Calculated properties

Crystal	Space group	System	Method	Remark	Result
Ru/o-HfO2/Ru stack in short circuit ((111)-oriented Pca2_1 film, (0001)-oriented metal)	-	6 cation planes thick, hcp Ru strained to fit the film, abrupt single-domain model, polarization counted from cubic fluorite, with 1/2 O removed and 1/2 F added for each outermost cation at its top interface, polarized away from the top interface	r2SCAN+rVV10	not checked against measurements	E_⊥ in the film (normal to the film plane, negative if opposing P) 3.3 MV/cm
P42/nmc tetragonal Hf0.5Zr0.5O2:(Y,F), Y on 12.5% of cation sites, F on 6.25% of anion sites	-	unstressed, disorder represented by a single Hf14Zr14Y4O60F4 quasirandom cell	r2SCAN+rVV10	not checked against measurements; the tetragonal cell is distorted, and is tetragonal only on average; the cell is held, and may deform if free	ε_∞ (mean) 4.68
clean Au(111)	-	surface Au atom (bonded to 9 Au, and to Cl of the adsorbate; level with the adsorbate-free surface's top heavy atom; one of 3 alike) beside the adsorbed product of the step TiCl4 → TiCl3* + Cl*, areal coverage of 0.86 per square nanometer	r2SCAN+rVV10	the real surface's full reconstruction is left out; the product may have lower forms	min. Au-Au bond distance 2.80 Å; max. Au-Au bond distance 3.20 Å; gold–chlorine bond distance to the adsorbate 2.64 Å
ordered Hf0.5Zr0.5O2	Pc	V_O–Sc_Hf center, polar orthorhombic phase, Hf and Zr in alternate (001) planes, charge 0, spin 1/2, on the O site with 2 Hf and 1 Zr at a mean 2.11 Å, about C1 symmetry, nucleus: Zr with 7 O at 2.04 to 2.28 Å, 3.54 Å from the atom with the most spin	DD-PBE0 on HSE06 geometries	the isotropic part lacks core polarization	anisotropic component (A∥ − A_iso)/2 of the ⁹¹Zr hyperfine tensor -0.56 MHz